Calculated properties

Formula, Symmetry, System, Functional, Remark, Result
SrSnSe2, R-3m, -, WC, -, calculated smallest direct gap 0.944 eV
NaAg3SiSe4, No. 215, -, r2SCAN meta-GGA, -, volume 30.0 Å³/atom
SnC2N4, No. 224, -, r2SCAN meta-GGA, -, formation energy 0.34 eV/atom
indium niobate, No. 30, +2.4% biaxial strain in the (001) plane, r2SCAN+D3(BJ), -, lowest optical phonon at the zone centre (negative if imaginary) 124.4 cm⁻¹; mean electronic relative permittivity 4.922; long-wavelength refractive index (mean over directions) 2.219
KRb3Br4F4, Amm2, -, r2SCAN meta-GGA, -, mean electron effective mass 1.26 m_e
Ag2Ni3Sn2, No. 166, -, DFT (PBEsol), -, volume 15.4 Å³/atom
In3GaAlSb5, No. 160, +1.5% shear strain between [0001] and [1-100], HSE12s+SOC, doubtful: the gap is so narrow that the bands may be crossed or inverted, calculated band gap 0.13 eV
TCNE, No. 14, at 2 GPa, r2SCAN+D3(BJ), -, longest distance from C to its first shell of neighbours 1.415 Å; change in volume -12.12 %